Calculated properties

compound  symmetry  functional  optical birefringence from the HSE06 hybrid functional  HSE06 refractive index
trigonal Mg2Ga2Te2S3  P-3m1  HSE06, on the structure from r2SCAN+rVV10, of the electrons alone, at long wavelengths  0.188  2.507